Computed values

Task: estimate the rSCAN result for monoclinic LuSe$_{4}$Ta [P2/c].
Answer: calculated band gap 0.76 eV

Task: estimate the LDA result for monoclinic ordered TiS$_{0.5}$Se$_{1.5}$ [Pm].
Answer: calculated band gap 0.00 eV